Simulation summary

Q: What does transition-state theory on optB88-vdW//r²SCAN+rVV10 (no better than guessing on published processes) give for the initial uptake of (cyclopentadienyl)tris(dimethylamido)hafnium after the inhibitor C6H6 (100 Pa; a full layer wherever it stays) on bare W(110) versus amorphous SiO2 with 4.1 OH per nm² (precursor at 10 Pa) (remark: r2SCAN+rVV10 missed its lab check on sticking probabilities; first steps on ideal surfaces, not a film's selectivity; one patch of a glass that a learned potential made; the slab has a lower form; this approach missed its lab check on selectivity; uptake on W(110) is rough)?
A: The log10 uptake rate on W(110) minus log10 uptake rate on SiO₂ at 150 °C is -16.2, the log10 uptake rate on W(110) minus log10 uptake rate on SiO₂ at 250 °C is -15.2 and the log10 uptake rate on W(110) minus log10 uptake rate on SiO₂ at 350 °C is -14.5.